Simulation summary

| crystal | symmetry | system | functional | greatest principal value of the double-force tensor [eV] |
|---|---|---|---|---|
| Nb | Im-3m | interstitial N, 108-site supercell | r2SCAN | 12.3 |